compound & system & theory & remark & ΔE$_{B}$(Zn 1s, initial state) with respect to the pristine-film Zn average [eV] & defect-induced initial-state shift in the Zn 1s binding energy of the same atom [eV] \\
\hline
InGaZnO$_{4}$ with an amorphous structure & Zn atom (bonded to 5 O; to 4 O without the defect; 3.83 Å from the defect) at an O vacancy holding two H (charge 0; as two H on metals; the missing O was bonded to 1 Ga and 2 Zn; nearest metals Zn at 1.5 Å, Zn at 2.7 Å, Zn at 2.8 Å, Zn at 3.5 Å and Ga at 3.5 Å) & DFT-r2SCAN & not checked against measurements; a learned potential made the glass; the structure isn't a minimum in HSE06; includes a lasting rearrangement of the glass; with the core hole its sign may differ & 0.07 & -0.46 \\